Simulation summary

| Compound | Space group | System | Method | Result |
|---|---|---|---|---|
| A15 V$_{3}$Sn | Pm-3n, no. 223 | -0.5% uniaxial deformation along [110] | PET-MAD-S 1.6 (machine-learned potential) | lowest Γ-point phonon frequency excluding acoustic modes (imaginary reported as negative) 78.10 cm⁻¹ |
| BaPd2As2 | P4/mmm | - | r²SCAN | lowest Γ-point phonon frequency excluding acoustic modes (imaginary reported as negative) 74.67 cm⁻¹; ρ$_{ph}$(300 K) in the ab plane 21.69 uOhm cm; 300 K lattice-scattering resistivity along c 48.39 uOhm cm; λ$_{e}$-ph 0.422; mean free path of electrons at 300 K 9.282 nm |